Within PBEsol, Si replacing Ga in In2GaP2Sb [Imm2] (on 1 of 5 sublattice sites) (remark: doubtful: it relaxed to a cell whose proportions differ from the given one's by over 8%) is found to have a substitution energy of 1.14 eV. Br replacing F (site 1 of 4) in MgAu2F8 [P2_1/c] (on 1 of 32 sublattice sites) was studied in PBEsol, where its substitution energy equals 1.84 eV. Within AM05, Hg substituting for Ga in ScAuGa [P-6m2] (1 in 12) (remark: doubtful: it includes the strain energy of another functional's geometry) is found to have a substitution energy of 0.55 eV. Fe replacing Ti (12-fold site) in Ti5Se4 [I4/m] (on 1 of 15 sublattice sites) was studied in MACE-MPA-0 (machine-learned potential), where its substitution energy equals 1.21 eV.